First-principles data

Within r2SCAN meta-GGA, ErAu3 [#59] is found to have an E_form of -0.79 eV atom⁻¹.
BO [R-3m] was studied in rev-vdW-DF2, where its D_calc equals 1.75 g/cm3 and its formation energy with respect to competing phases equals 268 meV/atom.
Mg4As2O (103) [#139] was studied in r²SCAN+rVV10, where its γ_surf equals 1.06 J/m².
HfTiSi3Se [Cmcm] was studied in r2SCAN meta-GGA, where its bulk modulus equals 63 GPa.
Mg4Zn7Al10 [#147] was studied in r2SCAN meta-GGA, where its magnetic moment equals 0.00 μB/atom.
Tl3AsS3 [#160] was studied in HSE06 hybrid DFT, where its computed energy gap equals 1.50 eV.
RhAs11S12Br12 [#1] was studied in HSE06+D3, where its atomic volume equals 23.6 A^3/atom.
Within r²SCAN+U, Ba2SrFe2TiO8 [#123] is found to have a D_calc of 5.82 g/cm3 and a formation energy with respect to competing phases of 8 meV/atom.
ZrTi4N5 [#87] was studied in DFT (PBEsol), where its modulus of rigidity equals 181 GPa and its E equals 448 GPa.
Ba3O2(O2) [#63] was studied in the study of doping limits (r²SCAN, against HSE06's band edges), where its lowest Fermi level attainable by p-type doping, referenced to the VBM equals 0.09 eV.
Fe2VAl [#160] was studied in r2SCAN meta-GGA, where its E_form equals -0.23 eV atom⁻¹.
Within r²SCAN+rVV10, CsLiGa2Te2Se2 [#11] is found to have an E_form of -0.91 eV atom⁻¹.
Within r2SCAN meta-GGA, Ba6ZnSnO2 [#38] is found to have a maximum on-site magnetic moment of 0.37 Bohr magnetons, a magnetic polarization J of 0.00 T, a magnitude of the spin polarization at the Fermi level of 0.00 % and a magnetic energy difference ΔE = E_other − E_FM (lowest-energy other order) of -72 meV per magnetic atom.
Within r²SCAN+rVV10, In2Ga3AlAs6 [#31] is found to have a D_calc of 5.22 g/cm3, a formation energy with respect to competing phases of 23 meV/atom and an atomisation energy per atom of 3.46 eV atom⁻¹.
Ni4TiGeRe4Te2O28 [#149] was studied in r²SCAN+U+rVV10, where its magnetic moment equals 0.00 μB/atom.
Within r2SCAN meta-GGA, HfTaC2 [P4/mmm] is found to have an E_form of -0.91 eV atom⁻¹.
Within r²SCAN+rVV10, K11Zn8InF28 [C2/m] is found to have a D_calc of 3.88 g/cm3, a formation energy with respect to competing phases of 24 meV/atom and an atomisation energy per atom of 3.90 eV atom⁻¹.
LaZnAsTe [P3m1] was studied in a fit to the RPA's screening (on r²SCAN's bands), where its screening parameter μ equals 1.21 Å⁻¹.
Cd4Se3S [#31] was studied in r2SCAN meta-GGA, where its bulk modulus equals 53 GPa.
NaAsTe [#148] was studied in r2SCAN meta-GGA, where its E_form equals -0.56 eV atom⁻¹.
Within r2SCAN meta-GGA, PtAlSi [#64] is found to have a magnetic moment of 0.00 μB/atom.
Sr3Ce4O9 [#12] was studied in HSE06 hybrid DFT, where its computed energy gap equals 1.98 eV.
Within HSE06 hybrid DFT, In3GaO6 [#206] is found to have a computed direct gap E_g^dir of 2.87 eV, a D_calc of 6.94 g/cm3 and a formation energy with respect to competing phases of 45 meV/atom.
Within HSE06 hybrid DFT, In7Ga16SbN24 [#6] is found to have an atomic volume of 12.7 A^3/atom.
CaTh2Ge2 (201) [#127] was studied in r2SCAN meta-GGA, where its E_vac − E_F equals 3.32 eV.
Within r²SCAN+rVV10, Na3SeS2 [#150] is found to have an atomic volume of 22.9 A^3/atom.
Within DFT (PBEsol), PaNb27V26C54 [#164] is found to have an E_form of -0.51 eV atom⁻¹.
Within r²SCAN+rVV10, BiPtO [#129] is found to have a computed energy gap of 0.00 eV.
Within r2SCAN meta-GGA, Mg2Ge3O8 [P4332] is found to have a modulus of rigidity of 63 GPa and an E of 166 GPa.
Within derived from HSE06, and from the study of self-trapping (r²SCAN, with the carrier's self-interaction removed), Sr3Ga3Ge2SbO14 [P321] is found to have a computed band gap E_g less the depth of the STH state of 2.81 eV.
Within HSE06 with spin-orbit coupling, Cu2CdSnTe3Se [#8] is found to have a HSE06+SOC band gap of 0.48 eV.
Within r2SCAN meta-GGA, Ti4CuAu3 [#59] is found to have a maximum on-site magnetic moment of 0.91 Bohr magnetons, a magnetic polarization J of 0.00 T, a magnitude of the spin polarization at the Fermi level of 0.00 % and a magnetic energy difference ΔE = E_other − E_FM (lowest-energy other order) of -11 meV per magnetic atom.